Simulation summary

DFT-PBEsol predicts that the point defect Al_Ga (next to 6 Ga, 6 Pd and 1 Pt) in PtPd3Ga4 (R3, #146) (site fraction 1/16) has a density of states within about 0.4 eV of the Fermi energy of 0.259 states/eV per atom.
DFT-r2SCAN gives the point defect Zr_Ga in L12 Fe3Ga (site fraction 1/8) a density of states within about 0.4 eV of the Fermi energy of 0.505 states/eV per atom, a spin polarization near the Fermi level of -48.83 %, a net spin magnetic moment per cell of 56.36 Bohr magnetons and a maximum local spin moment of 2.514 Bohr magnetons.
HISS predicts that the point defect Cs_K in K2HfNbO6 (Fm-3m, #225) (site fraction 1/8) has a density of states within about 0.4 eV of the Fermi energy of 0.422 states/eV per atom.
DFT-r2SCAN predicts that the point defect Sn_In in TaCo2In (Fm-3m, #225) (12.5% Sn substitution) has a density of states within about 0.4 eV of the Fermi energy of 0.205 states/eV per atom, a spin polarization near the Fermi level of 69.00 %, a net spin magnetic moment per cell of 17 Bohr magnetons and a maximum local spin moment of 1.240 Bohr magnetons.
DFT-HSE06 gives the point defect Rh_Nb (12-fold site) in Nb5Se4 (I4/m, #87) (site fraction 1/15) a density of states within about 0.4 eV of the Fermi energy of 0.387 states/eV per atom.
DFT-r2SCAN predicts that Pt substituting for Ni in Co2Ni2Cu3 (R-3m) (12.5% Pt) has a density of states within about 0.4 eV of the Fermi energy of 0.724 states/eV per atom, a spin polarization near the Fermi level of -60.34 %, a net spin magnetic moment per cell of 19.98 Bohr magnetons and a maximum local spin moment of 1.938 Bohr magnetons.
DFT (LDA) predicts that the point defect Zn_Cu in SrAuCuSi2 (I-4m2, #119) (site fraction 1/5) has a density of states within about 0.4 eV of the Fermi energy of 0.301 states/eV per atom.
DFT-PBEsol predicts that the point defect V_Sc⁰ in MgScRh4 (F-43m, #216) (24-site supercell) has a density of states within about 0.4 eV of the Fermi energy of 0.970 states/eV per atom.